First-principles data

When Bi4S7Sn [P-3m1] is calculated with HSE06 + SOC, the S_undoped(300 K) with DOS scattering is -820 μV/K, the S_undoped(600 K) with DOS scattering is -396 μV/K and the S_undoped(900 K) with DOS scattering is -254 μV/K.
When O9P3Y [Cc] is calculated with r2SCAN (remark: signs depend on the cell's orientation), the linear EO (Pockels) coefficient r42 is -0.90 pm/V, the linear EO (Pockels) coefficient r23 is -0.82 pm/V, the linear EO (Pockels) coefficient r11 is -0.45 pm/V, the linear EO (Pockels) coefficient r33 is 0.40 pm/V, the linear EO (Pockels) coefficient r13 is 0.34 pm/V and the linear EO (Pockels) coefficient r21 is -0.21 pm/V.
We ran r2SCAN on RbGaCr2O8 [C2/m] and found that its strongest IR peak position is 865 1/cm, its maximum IR mode intensity is 2566 km/mol, its total IR intensity is 7700 km/mol and its highest longitudinal-optic (LO) polar mode frequency is 1043 1/cm.
When AgAuBaSiTe4 [C2] is calculated with HSE06 + SOC, the intrinsic S at T = 300 K along the principal axis with the smallest σ is -246 μV/K, the intrinsic S at T = 600 K along the principal axis with the smallest σ is -122 μV/K and the intrinsic S at T = 900 K along the principal axis with the smallest σ is -79 μV/K.
We ran r2SCAN+U on elpasolite CrF6NaRb2 (T = 300 K) and found that its median mean free path of heat-carrying phonons is 22 nm, its thermal-conductivity-weighted median phonon group velocity is 2.4 km/s and its median relaxation time of heat-carrying phonons is 9.5 ps.
When electrons in low kalsilite (AlKO4Si) is calculated with r2SCAN + SOC, the (S²σ/τ)_max at T = 300 K is 2.9 ×10¹⁰ W/(m K² s), the (S²σ/τ)_max at T = 600 K is 8.3 ×10¹⁰ W/(m K² s) and the (S²σ/τ)_max at T = 900 K is 15 ×10¹⁰ W/(m K² s).
We ran r2SCAN on orthorhombic B2Os [Pmmn] and found that its RMS atomic displacement (Os, a axis, 298 K) is 0.052 Å, its root mean square displacement (RMSD) of Os along the crystallographic b axis at 298 K is 0.049 Å, its √⟨u_c²⟩ of Os at 298 K is 0.040 Å, its RMS atomic displacement (B, a axis, 298 K) is 0.063 Å, its root mean square displacement (RMSD) of B along the crystallographic b axis at 298 K is 0.059 Å and its √⟨u_c²⟩ of B at 298 K is 0.059 Å.
We ran r2SCAN+rVV10 on AsGaGeSe [P3m1] and found that its NN Ga–Ge separation is 2.42 Å, its NN Ge–As separation is 2.45 Å and its NN Ga–Se separation is 2.46 Å.
We ran r2SCAN on Ba5O21Tm8Zn4 [I4/m] and found that its mean phonon frequency ⟨ω⟩ for Ba atoms is 108 1/cm, its mean phonon frequency ⟨ω⟩ for Tm atoms is 144 1/cm, its mean phonon frequency ⟨ω⟩ for Zn atoms is 199 1/cm and its mean phonon frequency ⟨ω⟩ for O atoms is 381 1/cm.
We ran r2SCAN+U and HSE06 on BaCr2La2O7 [I4/mmm] and found that its high-frequency dielectric constant ε∞ is 4.71, its ionic contribution to the dielectric constant is 16.1, its real part of the refractive index is 2.17, its Δn is 0.046, its reflectance in the transparent region below the gap is 0.136 and its electronic part of the polarisability (αel) is 20.8 Å³ per formula unit.
We ran r2SCAN and r2SCAN+rVV10 on Ca3Se4Sr [Cmmm] and found that its high-frequency dielectric constant ε∞ is 5.01, its ionic contribution to the dielectric constant is 5.83, its real part of the refractive index is 2.24, its Δn is 0.001, its reflectance in the transparent region below the gap is 0.146 and its electronic part of the polarisability (αel) is 29.4 Å³ per formula unit.
We ran r2SCAN on GeO6Sc2Zn [R3] (T = 600 K) and found that its upper cut-off frequency enclosing 50% of the integrated spectral thermal conductivity κ(ω) is 69 1/cm and its upper cut-off frequency enclosing 90% of the integrated spectral thermal conductivity κ(ω) is 245 1/cm.